First-principles data

W3Mo (#71) by r2SCAN meta-GGA => lightness (L*) 80, a* (CIELAB colour) -2, color parameter b* 3, CIE 1976 a,b chroma 3
K2BaSbH (P4/mmm) by r²SCAN with spin–orbit coupling => valence-band spin splitting 0.00 meV, spin-splitting coefficient αVB 0.00 eV Å, spin-orbit-induced spin splitting in the conduction band 0.00 meV, coefficient α of the linear-in-k spin splitting in the conduction band 0.00 eV Å
AuCu3-type ThIn3 by r2SCAN meta-GGA => 400–700 nm absorption cross section per volume of a sphere in water in the small-particle limit 18 μm²/μm³, 700–1350 nm absorption cross section per volume of a sphere in water in the small-particle limit 4.1 μm²/μm³
CaZnCl4 (#88) by r2SCAN meta-GGA => electron density-of-states effective mass 0.61 m_0, electron effective density of states (Nc) at room temperature 1.2e+19 per cm³, spacing of the two lowest CBs 1.03 eV, hole effective mass 4.0 m_0, hole DOS mass mdh 7.6 m_0, Nv at room temperature 5.3e+20 per cm³